Calculated properties

We ran harmonic transition-state theory on optB88-vdW//rev-vdW-DF2 on HCN* dissociation to CH* + N* at the (111) surface of nickel (remark: the same calculation in rev-vdW-DF2 missed its lab check on barriers) and found that its lg(k_fwd/s⁻¹) at 200 °C is 0.0, its lg(k_fwd/s⁻¹) at 300 °C is 2.2, its lg(k_fwd/s⁻¹) at 400 °C is 3.8, its lg(k_rev/s⁻¹) at 300 °C, site-normalised, unit coverages is 2.8 and its common logarithm of the reaction probability per molecule striking the surface from the gas at 300 °C is -1.3.